rhombohedral GaAlO3 [R32], Mg atom occupying a Ga lattice site (Mg_Ga); HSE06 hybrid DFT (remark: further charges may be stable); E(1+/0) - E_VBM 0.64 eV; E_CBM - E(1+/0) 5.39 eV; E(0/1-) - E_VBM 0.65 eV; E_CBM - E(0/1-) 5.39 eV
1T-ZrSe2 [P-3m1], F atom occupying a Se lattice site (F_Se); DD-RSH-CAM (remark: further charges may be stable); E(1+/0) - E_VBM 0.99 eV; E_CBM - E(1+/0) 0.00 eV
monoclinic KBOF2 [P2_1/c], H interstitial defect (H_i); HSE06 hybrid DFT; E(1+/1-) - E_VBM 4.78 eV; E_CBM - E(1+/1-) 3.33 eV
heidornite (Na2Ca3B5O8(SO4)2(OH)2Cl), Si atom occupying a B lattice site (Si_B), Wyckoff site 8f, x = 0.17, y = 0.01, z = 0.82; HSE06 hybrid DFT; E(1+/1-) - E_VBM 5.67 eV; E_CBM - E(1+/1-) 1.84 eV
orthorhombic Pb3ZrTi2O9 [Pmm2], O vacancy defect (Vac_O), crystallographic site 1d, (x, y, z) = (0.5, 0.5, 0.11); DD-RSH-CAM (remark: further charges may be stable); E(2+/1+) - E_VBM 3.08 eV; E_CBM - E(2+/1+) 0.87 eV
Na2PdO2 [Immm], Pd on Na's site; DD-RSH-CAM; E(1+/0) - E_VBM 1.35 eV; E_CBM - E(1+/0) 3.50 eV; E(0/1-) - E_VBM 3.39 eV; E_CBM - E(0/1-) 1.46 eV
orthorhombic CsAgCl2, vanadium atom occupying an Ag lattice site; HSE06 hybrid DFT; E(2+/1+) - E_VBM 0.77 eV; E_CBM - E(2+/1+) 3.02 eV; E(1+/0) - E_VBM 3.26 eV; E_CBM - E(1+/0) 0.54 eV
ullmannite-type IrSbSe, P atom occupying a Se lattice site (P_Se); r2SCAN with HSE06 band edges; E(0/1-) - E_VBM 0.01 eV; E_CBM - E(0/1-) 1.89 eV
monoclinic PdGeSeS2 [C2/m], Se vacancy defect (Vac_Se); DD-RSH-CAM (remark: further charges may be stable); E(0/1-) - E_VBM 1.82 eV; E_CBM - E(0/1-) 0.66 eV; E(1-/2-) - E_VBM 2.19 eV; E_CBM - E(1-/2-) 0.29 eV
Mo2Se3S [P3m1], S on Mo's site, site 1a at 0 0 0; r2SCAN+rVV10 with HSE06 band edges (remark: further charges may be stable); E(0/1-) - E_VBM 0.71 eV; E_CBM - E(0/1-) 0.51 eV
wurtzite GaN [P6_3mc], Mg–vacancy complex (Mg_Ga–Vac_Ga); HSE06 hybrid DFT (remark: the host may rearrange around Mg_Ga–v_Ga(+1); the host may rearrange around Mg_Ga–v_Ga(0); Mg_Ga–v_Ga can rearrange into a lower defect); E(1+/0) - E_VBM 1.07 eV; E_CBM - E(1+/0) 2.13 eV
layered hexagonal MgMoN2, C atom occupying a N lattice site (C_N); r2SCAN with HSE06 band edges; E(0/1-) - E_VBM 0.03 eV; E_CBM - E(0/1-) 1.22 eV
SrCa3Te4 [Cmmm], interstitial Ca; HSE06 hybrid DFT (remark: further charges may be stable); E(2+/1+) - E_VBM 2.14 eV; E_CBM - E(2+/1+) 0.17 eV; E(1+/0) - E_VBM 2.27 eV; E_CBM - E(1+/0) 0.04 eV
Zn2GaO2N [Cmc21], C on N's site; r2SCAN with HSE06 band edges; E(1+/0) - E_VBM 0.82 eV; E_CBM - E(1+/0) 1.82 eV; E(0/1-) - E_VBM 1.84 eV; E_CBM - E(0/1-) 0.79 eV
chalcopyrite CuGaTe2 [I-42d], F on Te's site; HSE06 hybrid DFT; E(1+/1-) - E_VBM 0.70 eV; E_CBM - E(1+/1-) 0.69 eV
sulvanite-type Cu3TaS4 [P-43m], Ta self-interstitial (Ta_i); r2SCAN with HSE06 band edges; E(3+/2+) - E_VBM 0.23 eV; E_CBM - E(3+/2+) 2.69 eV; E(2+/1+) - E_VBM 0.89 eV; E_CBM - E(2+/1+) 2.03 eV; E(1+/0) - E_VBM 2.06 eV; E_CBM - E(1+/0) 0.86 eV